Relaxed structures from a DFT study of the aqueous cleavage of the Ge-Si bond of GeH(SiH3)(OH)-SiH3 (a cluster model of SiGe) by F⁻ with NH4⁺; 3 further explicit waters, its parts already together

They can include metastable forms and fragments. Learned potentials proposed many of the starting structures.

The reactants' complex (1 F, 1 Ge, 18 H, 1 N, 4 O and 2 Si atoms, singlet), relaxed in B3LYP-D4 in a continuum of water:
27
pbc="F F F"
O -0.437 -0.884 1.129
Ge -1.004 -2.217 -0.005
Si 0.811 -3.78 0.047
Si -1.42 -1.222 -2.15
F 1.457 2.866 0.315
N 1.965 0.29 0.336
O -0.065 2.921 2.42
O -1.839 1.43 0.879
O -0.53 2.524 -1.334
H -1.011 -0.075 1.062
H -2.296 -2.807 0.609
H 0.488 -4.954 -0.803
H 1.058 -4.236 1.44
H 2.039 -3.125 -0.472
H -2.572 -0.288 -2.081
H -0.213 -0.468 -2.577
H -1.711 -2.281 -3.151
H 2.201 -0.028 -0.609
H 1.086 -0.193 0.653
H 1.809 1.344 0.333
H 2.737 0.049 0.965
H 0.553 2.969 1.637
H -0.323 3.837 2.6
H -1.334 1.977 1.525
H -1.496 1.748 0.012
H -0.224 1.916 -2.023
H 0.27 2.686 -0.758

The products' complex (1 F, 1 Ge, 18 H, 1 N, 4 O and 2 Si atoms, singlet), relaxed in B3LYP-D4 in a continuum of water:
27
pbc="F F F"
O 1.613 -0.227 0.822
Ge 0.561 0.165 -0.7
Si 1.641 -0.947 -2.512
Si 0.596 -3.461 1.138
F -0.808 0.835 -2.266
N -2.683 1.886 -0.723
O 0.889 1.976 -0.577
O -0.924 2.617 1.424
O 0.139 0.509 2.964
H 2.537 0.054 0.734
H -0.735 -0.307 -0.029
H 0.699 -1.909 -3.138
H 2.845 -1.687 -2.051
H 2.055 0.06 -3.522
H 0.479 -3.061 -0.285
H 0.12 -4.862 1.279
H 2.013 -3.388 1.568
H -3.409 1.198 -0.496
H -3.129 2.719 -1.122
H -2.163 2.148 0.146
H -1.993 1.469 -1.416
H -0.241 -2.579 1.984
H 0.506 2.393 -1.366
H -0.694 1.892 2.049
H -0.211 2.543 0.746
H 0.738 0.218 2.224
H -0.437 -0.252 3.126

An intermediate (1 F, 1 Ge, 18 H, 1 N, 4 O and 2 Si atoms, singlet), relaxed in B3LYP-D4 in a continuum of water:
27
pbc="F F F"
O 1.082 0.76 -0.127
Ge 0.532 1.98 -1.325
Si -0.879 3.699 -0.429
Si -1.028 0.967 2.42
F -0.566 1.022 -2.426
N -1.077 -1.977 0.392
O 2.109 -1.595 -0.989
O -0.336 -1.756 -2.354
O 1.354 -3.331 0.993
H 0.432 0.691 0.647
H 1.744 2.254 -2.221
H -1.137 4.67 -1.521
H -0.165 4.358 0.688
H -2.145 3.082 0.026
H -0.775 0.321 3.777
H -0.837 2.417 2.834
H -2.55 0.939 2.453
H -1.015 -1.029 0.821
H -0.286 -2.555 0.753
H -0.967 -1.897 -0.645
H -1.977 -2.407 0.628
H 1.816 -0.704 -0.661
H 3.006 -1.472 -1.334
H 0.599 -1.804 -2.057
H -0.479 -0.801 -2.501
H 1.78 -2.745 0.321
H 1.763 -3.087 1.837

An intermediate (1 F, 1 Ge, 18 H, 1 N, 4 O and 2 Si atoms, singlet), relaxed in B3LYP-D4 in a continuum of water:
27
pbc="F F F"
O -0.097 -3.088 0.106
Ge -1.082 -1.585 -0.57
Si -1.733 -0.403 1.399
Si 0.561 -0.741 -2.075
F -2.171 0.338 -1.454
N -1.18 2.672 -1.061
O 1.882 0.37 1.96
O 1.193 2.587 0.509
O 2.198 -2.203 1.134
H -0.617 -3.601 0.744
H -2.249 -2.329 -1.253
H -3.218 -0.362 1.487
H -1.229 0.991 1.397
H -1.225 -1.074 2.628
H 1.776 -1.602 -2.092
H 0.01 -0.7 -3.454
H 0.978 0.629 -1.692
H 1.427 1.752 0.985
H -1.856 3.264 -0.568
H -0.957 3.114 -1.958
H -1.604 1.692 -1.229
H 1.364 0.299 2.775
H 1.973 -0.561 1.63
H -0.307 2.604 -0.49
H 1.971 2.791 -0.032
H 2.843 -2.278 0.415
H 1.348 -2.576 0.76
